Simulation summary

Compound  Symmetry  System  Functional  Remark  Result
α-quartz SiO2  P3221  interstitial Si, net spin 0 μB at charge +4 and 1 μB at charge +3, in a metastable form at charge +4  DD-r2SCAN  one charge is never the lowest (negative U); an unsure charge correction; other motions may carry the capture; the carrier moves to other atoms on the way, and a lower barrier may exist; one vibration describes it poorly; such barriers missed their lab check, and real ones can be far lower  Marcus capture barrier (electron capture at charge +4) 1.38 eV
monoclinic hafnium oxide  -  Hf-site vacancy, spin magnetic moments of 0 and 1 μB in charge states -2 and -3, respectively, metastable in charge state -2  HISS  one charge is never the lowest (negative U); a lower electronic state was found; the carrier changes its orbital on the way; one vibration describes it poorly; such barriers missed their lab check, and real ones can be far lower  Marcus capture barrier (electron capture at charge -2) 0.01 eV